Within DFT (PBEsol), the Cs(i)^0 defect in alpha-caesium chloride (Pm-3m, no. 221) (32-site supercell) is found to have a max. displacement of host atoms of 0.920 Å. Within DFT (PBEsol), a neutral O vacancy (next to 1 Nb) in perovskite-type RbNbO3 (Amm2) (30-atom cell) is found to have a max. displacement of host atoms of 0.384 Å. Within DFT (PBEsol), a neutral O vacancy (next to 1 W) in WO3 (P4/nmm) (32-atom cell) is found to have a max. displacement of host atoms of 0.349 Å. A neutral O interstitial in BaMnO3 (Pm-3m) (40-atom cell) was studied in DFT (PBEsol), where its max. displacement of host atoms equals 0.672 Å. The Ge(i)^0 defect in ordered Ge0.2Si0.8 (Cm, no. 8) (30-site supercell) was studied in DFT (PBE), where its max. displacement of host atoms equals 1.378 Å. The Hf(i)^0 defect in HfZrSSe3 (P3m1, no. 156) (+0.75% biaxial strain in the (0001) plane, 24-atom supercell) was studied in PBE+D3(BJ), where its max. displacement of host atoms equals 2.677 Å. Within DFT (PBE), the Cu(i)^0 defect in CuInSSe (R3m, no. 160) (28-site supercell) is found to have a max. displacement of host atoms of 0.167 Å. Within DFT (PBEsol), the O(i)^0 defect in red copper oxide (Pn-3m, no. 224) (24-site supercell) is found to have a max. displacement of host atoms of 0.405 Å. A neutral In interstitial in InAlTe2 (R-3m) (28-atom cell) was studied in DFT (PBE), where its max. displacement of host atoms equals 0.496 Å. The V(Si)^0 defect (site 3 of 4) in SnSi4C2Ge3 (Cm, no. 8) (30-site supercell) was studied in r2SCAN meta-GGA, where its max. displacement of host atoms equals 0.363 Å. Within DFT (PBEsol), a neutral Si vacancy (next to 1 C) in Si4CGe3 (Amm2) (32-atom cell) is found to have a max. displacement of host atoms of 0.696 Å. The B(i)^0 defect in SrLaFe2O6 (R32, no. 155) (40-site supercell) was studied in DFT (PBEsol), where its max. displacement of host atoms equals 0.684 Å. A neutral Ni interstitial in CoNi2TeO6 (R3) (40-atom cell) was studied in DFT (PBE) (remark: doubtful), where its max. displacement of host atoms equals 0.371 Å. Within rVV10, the W(i)^0 defect in ordered W0.5Mo0.5Te2 (P-6m2, no. 187) (24-site supercell) is found to have a max. displacement of host atoms of 1.527 Å. The Cd(i)^0 defect in Cd3SSeTe (P3m1, no. 156) (24-atom supercell, -1.5% in-plane biaxial strain, (0001)-oriented in the ordered crystal's frame) was studied in DFT (PBEsol) (remark: doubtful: the result may have an error that comes from the set-up or the analysis), where its max. displacement of host atoms equals 2.891 Å. A neutral Li interstitial in HfZrO4 (P-4m2) (24-atom cell) was studied in DFT (PBEsol), where its max. displacement of host atoms equals 0.252 Å.